Q: What does BEEF-vdW on rev-vdW-DF2 geometries give for an ordered monolayer of the phosphonic acid C11H23O3P (R-PO(OH)2 → RPO3H* + ½ H2, R = undec-10-enyl) on bare Al(111) surface (3.63 molecules per nm², 1 per cell) (remark: not checked against measurements)?
A: The work function of the uncoated surface is 4.29 eV.

Q: What does optB88-vdW on rev-vdW-DF2 geometries give for an ordered monolayer of the phosphonic acid C6H6F9O3P (R-PO(OH)2 → RPO3H* + ½ H2, R = 1H,1H,2H,2H-perfluorohexyl) on bare Ir(111) surface (3.14 molecules per nm², 2 per cell) (remark: not checked against measurements; noisy by about 0.05 eV)?
A: The work function of the uncoated surface is 5.77 eV.